Simulation summary

Q: What does HSE06+D3(BJ) give for PO2 in C2?
A: The theoretical E_gap is 4.81 eV.